1. amorphous InGaZnO_x (In/Ga/Zn molar ratio 2/1/3), In atom (bonded to 6 O; to 5 O without the defect; 3.81 Å from the defect) at an O vacancy with one H 3.6 Å away (charge -1; as H on metal; the missing O was bonded to 1 In, 2 Ga and 1 Zn; the metals nearest to the vacant site are Ga at 1.3 Å, In at 1.7 Å, Zn at 2.7 Å, Ga at 3.1 Å and Zn at 3.3 Å): LAK on r2SCAN geometries (remark: such values missed their lab check, which had only other elements; a learned potential made the glass; metals trap two of the electrons, and in HSE06 such forms are almost never as stable as charge +1) C_Q(¹¹⁵In) 170 MHz
2. In-Zn-O in the amorphous phase (In:Zn at. ratio 2:1), In atom (neighbours O at 2.05, 2.18, 2.19, 2.24 and 2.56 Å; H at 1.79 Å; nearest metal Zn at 3.02 Å; 1.79 Å from the defect) at an O vacancy holding two H (charge 0; as two H on metals; the missing O was bonded to 4 In; nearest metals In at 1.9 Å, In at 2.1 Å, In at 2.4 Å, In at 2.6 Å and In at 3.4 Å): LAK on r2SCAN geometries (remark: such values missed their lab check, which had only other elements; a learned potential made the glass) C_Q(¹¹⁵In) -352 MHz, electric-field-gradient (EFG) asymmetry η 0.58
3. amorphous InGaZnO_x (In/Ga/Zn molar ratio 2/1/2), In atom (bonded to 5 O; 3.30 Å from the defect) at an O vacancy (charge +2; the missing O was bonded to 2 In, 1 Ga and 1 Zn; nearest metals Ga at 2.1 Å, Zn at 2.4 Å, In at 2.4 Å, In at 2.7 Å and Ga at 3.0 Å): HSE06 on r2SCAN geometries (remark: such values missed their lab check, which had only other elements; a learned potential made the glass; includes a lasting rearrangement of the glass) C_Q(¹¹⁵In) 170 MHz
4. In-Zn-O in the amorphous phase (In:Zn at. ratio 1:2), In atom (bonded to 6 O; 2.83 Å from the defect) at interstitial H (charge -1; as a hydroxyl; nearest metals Zn at 2.3 Å, Zn at 2.5 Å, In at 2.6 Å, In at 2.6 Å and In at 2.8 Å): HSE06 on r2SCAN geometries (remark: such values missed their lab check, which had only other elements; a learned potential made the glass; it may ionize in a larger cell; metals trap two of the electrons, and in HSE06 such forms are almost never as stable as charge +1; includes a lasting rearrangement of the glass) C_Q(¹¹⁵In) -200 MHz
5. In-Ga-O in the amorphous phase (In:Ga at. ratio 1:1), In atom (bonded to 5 O and 1 H; to 6 O without the defect; 2.02 Å from the defect) at an O vacancy with one H 3.2 Å away (charge -1; as H on metal; the missing O was bonded to 3 In and 1 Ga; the metals nearest to the vacant site are Ga at 1.7 Å, In at 1.8 Å, In at 2.5 Å, Ga at 3.6 Å and Ga at 3.7 Å): r2SCAN (remark: such values missed their lab check, which had only other elements; a learned potential made the glass; metals trap two of the electrons, and in HSE06 such forms are almost never as stable as charge +1) C_Q(¹¹⁵In) -256 MHz, electric-field-gradient (EFG) asymmetry η 0.88
6. amorphous InGaZnO_x (In/Ga/Zn molar ratio 3/2/1), In atom (with a share of the trapped electrons; neighbours O at 2.11, 2.12, 2.21, 2.48 and 2.48 Å; nearest metal In at 3.02 Å; 4.49 Å from the defect) at an O vacancy holding one H (charge -1; as H on metal; the missing O was bonded to 2 In, 1 Ga and 1 Zn; nearest metals Zn at 1.8 Å, Ga at 2.0 Å, In at 2.2 Å, In at 2.6 Å and In at 3.3 Å): HSE06 on r2SCAN geometries (remark: such values missed their lab check, which had only other elements; a learned potential made the glass; it may ionize in a larger cell; metals trap two of the electrons, and in HSE06 such forms are almost never as stable as charge +1; includes a lasting rearrangement of the glass; the sign means little, as η is near 1) C_Q(¹¹⁵In) -194 MHz, electric-field-gradient (EFG) asymmetry η 0.95
7. In-Ga-O in the amorphous phase (In:Ga at. ratio 2:1), In atom (bonded to 5 O; to 6 O without the defect; 3.98 Å from the defect) at an O vacancy (charge 0; the missing O was bonded to 2 In and 1 Ga; nearest metals Ga at 1.5 Å, In at 1.9 Å, In at 2.4 Å, In at 3.2 Å and Ga at 3.3 Å): r2SCAN (remark: such values missed their lab check, which had only other elements; a learned potential made the glass) C_Q(¹¹⁵In) 258 MHz, electric-field-gradient (EFG) asymmetry η 0.30
8. amorphous InGaZnO_x (In/Ga/Zn molar ratio 10/1/1), In atom (bonded to 4 O; to 5 O without the defect; 2.52 Å from the defect) at an O vacancy holding one H (charge -1; as H on metal; the missing O was bonded to 4 In; nearest metals In at 2.0 Å, In at 2.5 Å, In at 2.5 Å, Ga at 2.7 Å and In at 3.2 Å): LAK on r2SCAN geometries (remark: such values missed their lab check, which had only other elements; a learned potential made the glass; it may ionize in a larger cell; metals trap two of the electrons, and in HSE06 such forms are almost never as stable as charge +1; includes a lasting rearrangement of the glass; the sign means little, as η is near 1) C_Q(¹¹⁵In) 234 MHz
9. In-Ga-O in the amorphous phase (In:Ga at. ratio 1:2), In atom (bonded to 5 O; 3.05 Å from the defect) at interstitial H (charge +1; as a hydroxyl; nearest metals Ga at 2.3 Å, Ga at 2.4 Å, In at 2.5 Å, Ga at 3.0 Å and In at 3.0 Å): r2SCAN (remark: such values missed their lab check, which had only other elements; a learned potential made the glass) C_Q(¹¹⁵In) 294 MHz, electric-field-gradient (EFG) asymmetry η 0.64
10. In-Zn-O in the amorphous phase (In:Zn at. ratio 5:1), In atom (bonded to 5 O; 3.52 Å from the defect) at interstitial H (charge +1; as a hydroxyl; nearest metals Zn at 2.4 Å, In at 2.6 Å, Zn at 2.7 Å, In at 2.7 Å and In at 2.8 Å): r2SCAN (remark: such values missed their lab check, which had only other elements; a learned potential made the glass) C_Q(¹¹⁵In) -176 MHz, electric-field-gradient (EFG) asymmetry η 0.43
11. amorphous InGaZnO_x (In/Ga/Zn molar ratio 5/1/3), In atom (bonded to 6 O; to 5 O without the defect; 3.89 Å from the defect) at an O vacancy holding two H (charge +2; as one H on metal and a hydroxyl; the missing O was bonded to 2 In and 2 Zn; nearest metals In at 1.9 Å, Zn at 2.1 Å, Zn at 2.2 Å, In at 2.6 Å and Zn at 3.7 Å): LAK on r2SCAN geometries (remark: such values missed their lab check, which had only other elements; a learned potential made the glass) C_Q(¹¹⁵In) 343 MHz
12. amorphous In-Ga-Zn oxide (In:Ga:Zn = 3:1:1), In atom (bonded to 6 O; 3.48 Å from the defect) at an O vacancy holding one H (charge +1; as H on metal; the missing O was bonded to 2 In, 1 Ga and 1 Zn; nearest metals Ga at 1.8 Å, Zn at 2.3 Å, In at 2.6 Å, In at 2.9 Å and In at 3.1 Å): r2SCAN (remark: such values missed their lab check, which had only other elements; a learned potential made the glass) C_Q(¹¹⁵In) 298 MHz, electric-field-gradient (EFG) asymmetry η 0.41
13. In-Zn-O in the amorphous phase (In:Zn at. ratio 1:1), In atom (bonded to 4 O and 1 H; to 5 O without the defect; 1.83 Å from the defect) at an O vacancy holding one H (charge +1; as H on metal; the missing O was bonded to 1 In and 3 Zn; nearest metals In at 1.8 Å, Zn at 2.1 Å, Zn at 2.3 Å, Zn at 3.1 Å and Zn at 3.3 Å): LAK on r2SCAN geometries (remark: such values missed their lab check, which had only other elements; a learned potential made the glass; includes a lasting rearrangement of the glass) C_Q(¹¹⁵In) 131 MHz
14. amorphous InGaZnO_x (In/Ga/Zn molar ratio 2/3/1), In atom (bonded to 5 O; to 7 O without the defect; 3.70 Å from the defect) at an O vacancy (charge +2; the missing O was bonded to 1 In, 2 Ga and 1 Zn; nearest metals In at 2.0 Å, Ga at 2.0 Å, Zn at 2.2 Å, Ga at 2.4 Å and Ga at 3.4 Å): r2SCAN (remark: such values missed their lab check, which had only other elements; a learned potential made the glass; includes a lasting rearrangement of the glass) C_Q(¹¹⁵In) -161 MHz, electric-field-gradient (EFG) asymmetry η 0.79
15. amorphous form of In<sub>2</sub>O<sub>3</sub>, In atom (bonded to 6 O at 2.09 to 2.23 Å), pristine structure from quench run 5: LAK on r2SCAN geometries (remark: such values missed their lab check, which had only other elements; a learned potential made the glass) C_Q(¹¹⁵In) -137 MHz
16. low-density amorphous InGaZnO<sub>4</sub> (5.24 g/cm³), In atom (with a share of the trapped electrons; neighbours O at 2.10, 2.20, 2.25 and 2.63 Å; nearest metal In at 2.83 Å; 4.36 Å from the defect) at interstitial H (charge -1; as a hydroxyl; nearest metals Zn at 2.5 Å, Zn at 2.6 Å, In at 2.8 Å, Ga at 2.9 Å and Zn at 3.1 Å): HSE06 on r2SCAN geometries (remark: such values missed their lab check, which had only other elements; a learned potential made the glass; the structure isn't a minimum in HSE06; metals trap two of the electrons, and in HSE06 such forms are almost never as stable as charge +1) C_Q(¹¹⁵In) -386 MHz, electric-field-gradient (EFG) asymmetry η 0.73
17. amorphous In-Ga oxide (In:Ga = 1:5), In atom (bonded to 6 O; to 5 O without the defect; 2.86 Å from the defect) at an O vacancy holding two H (charge +2; as one H on metal and a hydroxyl; the missing O was bonded to 1 In and 2 Ga; nearest metals Ga at 1.8 Å, Ga at 1.9 Å, In at 2.3 Å, Ga at 3.1 Å and Ga at 3.3 Å): LAK on r2SCAN geometries (remark: such values missed their lab check, which had only other elements; a learned potential made the glass) C_Q(¹¹⁵In) -184 MHz
18. amorphous In-Zn oxide (In:Zn = 1:5), In atom (bonded to 5 O; 3.11 Å from the defect) at interstitial H (charge +1; as a hydroxyl; nearest metals Zn at 2.4 Å, Zn at 2.5 Å, Zn at 2.5 Å, Zn at 2.6 Å and Zn at 2.6 Å): r2SCAN (remark: such values missed their lab check, which had only other elements; a learned potential made the glass; includes a lasting rearrangement of the glass) C_Q(¹¹⁵In) -118 MHz, electric-field-gradient (EFG) asymmetry η 0.22
19. amorphous InGaZnO_x (In/Ga/Zn molar ratio 4/1/1), In atom (bonded to 5 O; to 6 O without the defect; 2.52 Å from the defect) at an O vacancy holding one H (charge +1; as H on metal; the missing O was bonded to 2 In, 1 Ga and 1 Zn; nearest metals Ga at 1.6 Å, Zn at 2.1 Å, In at 2.4 Å, In at 2.5 Å and Ga at 3.2 Å): r2SCAN (remark: such values missed their lab check, which had only other elements; a learned potential made the glass) C_Q(¹¹⁵In) -134 MHz, electric-field-gradient (EFG) asymmetry η 0.38
20. amorphous InGaZnO_x (In/Ga/Zn molar ratio 3/1/2), In atom (bonded to 4 O; 3.80 Å from the defect) at an O vacancy with one H 2.1 Å away (charge -1; as H on metal; the missing O was bonded to 3 In; the metals nearest to the vacant site are In at 1.8 Å, In at 2.1 Å, In at 2.5 Å, In at 3.7 Å and In at 3.7 Å): r2SCAN (remark: such values missed their lab check, which had only other elements; a learned potential made the glass; the structure isn't a minimum in HSE06; it may ionize in a larger cell; metals trap two of the electrons, and in HSE06 such forms are almost never as stable as charge +1) C_Q(¹¹⁵In) 228 MHz, electric-field-gradient (EFG) asymmetry η 0.14
21. amorphous InGaZnO_x (In/Ga/Zn molar ratio 1/2/1), In atom (bonded to 4 O; to 5 O without the defect; 2.09 Å from the defect) at an O vacancy (charge +2; the missing O was bonded to 1 In, 1 Ga and 1 Zn; nearest metals In at 2.1 Å, Zn at 2.3 Å, Ga at 2.6 Å, Ga at 3.7 Å and Ga at 3.9 Å): HSE06 on r2SCAN geometries (remark: such values missed their lab check, which had only other elements; a learned potential made the glass; the sign means little, as η is near 1) C_Q(¹¹⁵In) -363 MHz
22. In-Ga-O in the amorphous phase (In:Ga at. ratio 3:1), In atom (bonded to 5 O and 1 H; to 5 O without the defect; 1.89 Å from the defect) at an O vacancy with one H 3.2 Å away (charge -1; as H on metal; the missing O was bonded to 4 In; the metals nearest to the vacant site are In at 1.8 Å, In at 1.8 Å, In at 2.4 Å, In at 3.8 Å and In at 3.8 Å): r2SCAN (remark: such values missed their lab check, which had only other elements; a learned potential made the glass; metals trap two of the electrons, and in HSE06 such forms are almost never as stable as charge +1) C_Q(¹¹⁵In) -191 MHz, electric-field-gradient (EFG) asymmetry η 0.88
23. amorphous InGaZnO_x (In/Ga/Zn molar ratio 1/1/2), In atom (bonded to 5 O; 3.64 Å from the defect) at interstitial H (charge -1; as H on metal; nearest metals Ga at 1.7 Å, In at 1.9 Å, Zn at 2.8 Å, Zn at 2.9 Å and Zn at 3.2 Å): r2SCAN (remark: such values missed their lab check, which had only other elements; a learned potential made the glass; usually not the lowest form at this charge) C_Q(¹¹⁵In) 261 MHz, electric-field-gradient (EFG) asymmetry η 0.07
24. amorphous In-Ga-Zn oxide (In:Ga:Zn = 5:1:6), In atom (bonded to 5 O; 3.63 Å from the defect) at an O vacancy holding two H (charge 0; as two H on metals; the missing O was bonded to 1 In and 2 Zn; nearest metals Zn at 1.9 Å, In at 2.1 Å, Zn at 2.1 Å, Zn at 2.8 Å and Zn at 3.0 Å): r2SCAN (remark: such values missed their lab check, which had only other elements; a learned potential made the glass; includes a lasting rearrangement of the glass) C_Q(¹¹⁵In) 282 MHz, electric-field-gradient (EFG) asymmetry η 0.25